Calculated properties

When Sr3ZrTiRuO9 in #156 (ε_[0001] = -0.8%, uniaxial) is calculated with DFT-PBEsol, the volume per atom is 12.5 A^3/atom.

We ran hybrid DFT (HSE06) on Si3GeN4SeO in #1 (38% unlike-species pairs, P1 ordering) and found that its calculated energy band gap is 4.68 eV.

We ran r2SCAN+rVV10 on Ba2FeNbO6 in #123 (under biaxial strain of -2% in the (110) plane) (remark: not the ground state) and found that its N(E) within ~0.2 eV of E_F is 0.129 states/eV per atom, its near-E_F spin polarization is -41.97 % and its max. atomic spin moment m_s is 3.991 μB.

We ran DFT-PBE on Ba3Zr2SnO9 in #65 (at 10 GPa) and found that its volume per atom is 14.1 A^3/atom.